DFT results

With DFT (LDA), we obtain for Zr2PtCuAl4 [Amm2] a density of states within about 0.2 eV of the Fermi energy of 0.564 states/eV per atom.